Calculated properties

With HSE06, we obtain for monoclinic K2PbZnO4 (Pc) a calculated minimum direct band gap of 2.48 eV.